Ta5AlSi2 (I4/mcm); DFT-HSE06; elastic constant C33 398.1 GPa; elastic constant C44 150.0 GPa; Poisson's ratio (Hill average) 0.222
La4Sc (I4/mmm); DFT-PBEsol; elastic constant C33 45.95 GPa; elastic constant C44 26.23 GPa; Poisson's ratio (Hill average) 0.217; longitudinal speed of sound in a polycrystal 3.054 km/s; transverse speed of sound in a polycrystal 1.837 km/s; elastic Debye temperature 191.2 K
Pd5Au2Cu (I4/mmm); DFT-PBEsol; elastic constant C33 239.5 GPa; elastic constant C44 81.29 GPa; Poisson's ratio (Hill average) 0.362
Ti5Fe4Ga (P4/mmm); DFT-PBEsol; elastic constant C33 230.9 GPa; elastic constant C44 81.30 GPa; Poisson's ratio (Hill average) 0.308; longitudinal speed of sound in a polycrystal 6.548 km/s; transverse speed of sound in a polycrystal 3.447 km/s; elastic Debye temperature 488.3 K